Calculated properties

DFT (PBEsol) run on Cs2PtF4Cl2 (space group I4/mmm) (remark: without LO-TO splitting) finished: top optical phonon = 555 cm⁻¹
DFT (PBEsol) run on TiRuCoAl (space group F-43m) (remark: without LO-TO splitting) finished: top optical phonon = 342 cm⁻¹
PET-OMat-S (machine-learned potential) run on SrCu2SiS4 (space group I-42m) (remark: without LO-TO splitting) finished: top optical phonon = 500 cm⁻¹
DFT (PBEsol) run on BaPd5Ga2 (space group Immm) (remark: without LO-TO splitting) finished: top optical phonon = 264 cm⁻¹
DFT (PBEsol) run on B5P2AsSb2 (space group Imm2) (remark: without LO-TO splitting) finished: top optical phonon = 720 cm⁻¹
EAM (force field) run on MgPtNiAl (space group F-43m) (remark: without LO-TO splitting) finished: top optical phonon = 329 cm⁻¹
r2SCAN meta-GGA run on Fe2GeSi (space group P4/mmm) (remark: without LO-TO splitting) finished: top optical phonon = 421 cm⁻¹
EAM (force field) run on Pt6Ni2Al (space group C2/m) (remark: without LO-TO splitting) finished: top optical phonon = 304 cm⁻¹
DFT (PBEsol) run on La2FeGe4 (space group Amm2) (remark: without LO-TO splitting) finished: top optical phonon = 312 cm⁻¹
DFT (PBEsol) run on Au3In2Bi2 (space group C2/m) (remark: without LO-TO splitting) finished: top optical phonon = 133 cm⁻¹
MACE-MPA-0 (machine-learned potential) run on MgPdGa (space group Pnma) (remark: doubtful: it relaxed to a cell whose proportions differ from the given one's by over 8%; without LO-TO splitting) finished: top optical phonon = 231 cm⁻¹
DFT (PBEsol) run on Ta3W2C5 (space group Immm) (remark: without LO-TO splitting) finished: top optical phonon = 673 cm⁻¹
DFT (PBEsol) run on ScRhAu2 (space group I4/mmm) (remark: without LO-TO splitting) finished: top optical phonon = 236 cm⁻¹
DFT (PBEsol) run on Ta3Ni2 (space group I4/mmm) (remark: without LO-TO splitting) finished: top optical phonon = 221 cm⁻¹
PET-OMat-S (machine-learned potential) run on VPd2Au2 (space group I4/mmm) (remark: without LO-TO splitting) finished: top optical phonon = 248 cm⁻¹
SevenNet-0 (machine-learned potential) run on TiV2C (space group Cmcm) (remark: without LO-TO splitting) finished: top optical phonon = 514 cm⁻¹
PET-OMat-S (machine-learned potential) run on BaAu2Al3 (space group C2/m) (remark: without LO-TO splitting) finished: top optical phonon = 316 cm⁻¹
DFT (PBEsol) run on SrScAgTe3 (space group P2_1/m) (remark: without LO-TO splitting) finished: top optical phonon = 228 cm⁻¹
DFT (PBEsol) run on Ag3Cu2 (space group P4/mmm) (remark: without LO-TO splitting) finished: top optical phonon = 229 cm⁻¹
DFT (PBEsol) run on NbGaF6 (space group Fm-3m) (remark: without LO-TO splitting) finished: top optical phonon = 658 cm⁻¹
DFT (PBEsol) run on SrLa2 (space group I4/mmm) (remark: without LO-TO splitting) finished: top optical phonon = 105 cm⁻¹
DFT (PBEsol) run on Ti5VGa6 (space group Immm) (remark: without LO-TO splitting) finished: top optical phonon = 295 cm⁻¹
DFT-LDA run on ZrAsS (space group Immm) (remark: without LO-TO splitting) finished: top optical phonon = 327 cm⁻¹
DFT (PBEsol) run on Sr2SiO4 (space group P2_1/m) (remark: without LO-TO splitting) finished: top optical phonon = 898 cm⁻¹
DFT (PBEsol) run on Ba2Ti3Se8 (space group C2/m) (remark: without LO-TO splitting) finished: top optical phonon = 284 cm⁻¹
SevenNet-0 (machine-learned potential) run on Sc3MnAl3Si2 (space group P-62m) (remark: not the ground state; without LO-TO splitting) finished: top optical phonon = 324 cm⁻¹
rVV10 run on AgSeO3 (space group P2_1/m) (remark: without LO-TO splitting) finished: top optical phonon = 787 cm⁻¹
PET-OMat-S+D3(BJ) (machine-learned potential) run on MgGeN2 (space group P21/c) (remark: without LO-TO splitting) finished: top optical phonon = 798 cm⁻¹
SevenNet-l3i5 (machine-learned potential) run on Au3O4 (space group P21/c) (remark: without LO-TO splitting) finished: top optical phonon = 505 cm⁻¹
MACE-MPA-0 (machine-learned potential) run on ZrCoGa2 (space group Cmcm) (remark: without LO-TO splitting) finished: top optical phonon = 219 cm⁻¹
DFT (PBEsol) run on CaGeSeO6 (space group P312) (remark: without LO-TO splitting) finished: top optical phonon = 712 cm⁻¹
DFT (PBEsol) run on Zr3Ga3Al (space group C2/m) (remark: without LO-TO splitting) finished: top optical phonon = 357 cm⁻¹